When Cu migration by the interstitial mechanism in 3C-SiC (space group F-43m) (path: the lowest for long-range travel, charge +1) is calculated with HSE (remark: not checked against measurements), the lowest principal value of the elastic dipole difference, saddle point minus orientation-averaged ground state (positive = expansive) is -4.9 eV, the second-largest eigenvalue of the migration dipole tensor P_sad − ⟨P_gs⟩, ground state averaged over its orientations, positive sign for dilation is 6.5 eV and the maximum eigenvalue of the elastic dipole difference P_saddle − ⟨P_gs⟩, with ⟨ ⟩ the average over orientations (positive = expansive) is 6.5 eV. When Li(i) diffusion in ordered Hf0.5Zr0.5O2 (space group Pc, No. 7) (an ordered alloy, path: the lowest for long-range travel along one line, charge +1) is calculated with r²SCAN (remark: a rival form or path lies close; not checked against measurements), the lowest principal value of the elastic dipole difference, saddle point minus orientation-averaged ground state (positive = expansive) is -5.9 eV, the second-largest eigenvalue of the migration dipole tensor P_sad − ⟨P_gs⟩, ground state averaged over its orientations, positive sign for dilation is 0.9 eV and the maximum eigenvalue of the elastic dipole difference P_saddle − ⟨P_gs⟩, with ⟨ ⟩ the average over orientations (positive = expansive) is 4.9 eV.